DFT results

According to r²SCAN, tetragonal Nb4Al3 in No. 139 (+3% isotropic strain within the (001) plane) has a lattice parameter a of 3.534 angstrom, a length of lattice vector c of 20.24 angstrom, a volumetric mass density of 5.948 g/cc, a mean nearest-neighbor separation of 2.820 angstrom, a shortest bond length from Nb to its first coordination sphere of 2.808 angstrom and a largest Nb–ligand distance in the first coordination shell of 3.534 angstrom.
At the rVV10 level, orthorhombic silicon monosulfide in No. 36 (uniaxial strain ∥ [100]: +2.25%) shows a lattice parameter a of 3.433 angstrom, a unit cell dimension b of 13.21 angstrom, a length of lattice vector c of 3.973 angstrom, a volumetric mass density of 2.217 g/cc, a mean nearest-neighbor separation of 2.195 angstrom and a shortest bond length from S to its first coordination sphere of 2.195 angstrom. Measurements on unstrained SiS (phase not stated) find a density of 1.85 g/cm³.
According to GGA-PBEsol, cubic MnRuFeAl in No. 216 (remark: not the ground state) has a lattice parameter a of 5.771 angstrom, a volumetric mass density of 8.252 g/cc and a mean nearest-neighbor separation of 2.499 angstrom.
At the GGA-PBEsol level, tetragonal cesium silver bismuth chloride in No. 139 shows a lattice parameter a of 7.546 angstrom, a length of lattice vector c of 10.66 angstrom, a volumetric mass density of 4.354 g/cc and a mean nearest-neighbor separation of 2.871 angstrom.
According to r²SCAN, orthorhombic WCrNi in No. 74 (-1% isotropic strain within the (010) plane) has a lattice parameter a of 4.522 angstrom, a unit cell dimension b of 4.816 angstrom, a length of lattice vector c of 6.758 angstrom, a volumetric mass density of 13.29 g/cc, a mean nearest-neighbor separation of 2.443 angstrom and a shortest bond length from Cr to its first coordination sphere of 2.261 angstrom.
According to r²SCAN, tetragonal W2Rh4CuNi in No. 129 has a lattice parameter a of 3.854 angstrom, a length of lattice vector c of 14.61 angstrom, a volumetric mass density of 13.79 g/cc and a mean nearest-neighbor separation of 2.654 angstrom.
According to r²SCAN, tetragonal NbMo2O6 in No. 136 has a lattice parameter a of 4.902 angstrom, a length of lattice vector c of 8.539 angstrom, a volumetric mass density of 6.163 g/cc and a mean nearest-neighbor separation of 1.978 angstrom.
At the r²SCAN level, Ni3C in R-3c shows a lattice parameter a of 4.557 angstrom, a length of lattice vector c of 12.84 angstrom, a volumetric mass density of 8.116 g/cc, a mean nearest-neighbor separation of 1.871 angstrom and a shortest distance between nickel and a neighbouring atom of 1.871 angstrom. When Ni3C (R-3c) is measured, a = 4.553, c = 12.92 Å (rhombohedral, hexagonal axes). When Ni3C (trigonal, R-3c) is measured, the density is 7.957 g/cm³.
At the r²SCAN level, orthorhombic TaNb2N3 in No. 71 (under 6 GPa pressure) shows a lattice parameter a of 3.096 angstrom, a unit cell dimension b of 4.378 angstrom, a length of lattice vector c of 9.353 angstrom, a volumetric mass density of 10.71 g/cc, a mean nearest-neighbor separation of 2.164 angstrom and a shortest bond length from N to its first coordination sphere of 2.135 angstrom.
According to r2SCAN+D3(BJ), orthorhombic GeI3F in No. 62 (under 4.5 GPa pressure) has a lattice parameter a of 8.387 angstrom, a unit cell dimension b of 10.64 angstrom, a length of lattice vector c of 6.623 angstrom, a volumetric mass density of 5.308 g/cc, a mean nearest-neighbor separation of 2.180 angstrom and a mean radius of the first coordination shell around the germanium site of 1.745 angstrom.
At the GGA-PBEsol level, rhombohedral Co5In2Ni in No. 160 (+2% isotropic strain within the (10-10) plane) shows a lattice parameter a of 2.705 angstrom, a length of lattice vector c of 49.45 angstrom, a volumetric mass density of 9.080 g/cc, a mean nearest-neighbor separation of 2.495 angstrom, a shortest bond length from Co to its first coordination sphere of 2.407 angstrom and a largest Co–ligand distance in the first coordination shell of 2.792 angstrom.
According to GGA-PBEsol, tetragonal FeRuPt4Ni4 in No. 99 (-0.75% isotropic strain within the (110) plane) has a lattice parameter a of 2.677 angstrom, a length of lattice vector c of 17.68 angstrom, a volumetric mass density of 15.37 g/cc, a mean nearest-neighbor separation of 2.553 angstrom, a shortest bond length from Ru to its first coordination sphere of 2.673 angstrom and a largest Ru–ligand distance in the first coordination shell of 2.694 angstrom.